Mg-Sc-Al compound Mg<sub>16</sub>ScAl<sub>12</sub> (I-43m), Sn<sub>Mg</sub> (16-fold site), substitution level 1/16 by DFT-PBEsol -> substitution energy 0.02 eV
Al1 In1 N6 Sc2 Y2 (C2) by SevenNet-0 (machine-learned potential) -> energy of formation -1.32 eV per atom
O4 Si1 Sn1 (100) (I-4), 5.3 Å thin film by HSE06@PBE -> theoretical band gap 4.29 eV
Ti<sub>2</sub>PtNiSi<sub>2</sub> (titanium platinum nickel silicide) (P2<sub>1</sub>/m) by DFT-PBEsol -> lattice constant a 6.205 Å, lattice constant b 3.704 Å, lattice constant c 7.133 Å, density 8.218 g/cm³, mean distance to the nearest neighbour 2.399 Å, β of the conventional cell 90.37 °
S3 Sb4 Te3, N<sub>S</sub> (5-fold site) in a sheet, substitution level 1/6 by DFT-PBE -> substitution energy 2.63 eV
NaLiTa<sub>2</sub>O<sub>6</sub> (sodium lithium tantalum oxide) (R3), He<sub>i</sub><sup>×</sup>, pure-element reservoirs, 40-atom supercell by DFT-PBEsol -> defect formation energy 0.98 eV
C1 Si3 (P3m1) by Tersoff (force field) -> volume 14.5 Å³ per atom
NbV<sub>2</sub>B<sub>3</sub> (niobium vanadium boride) (I4/mmm) by DFT (LDA) (remark: doubtful: the cell and its end members may not have kept one structure) -> energy of mixing from VB and NbB in the Fm-3m structure 71.82 meV/atom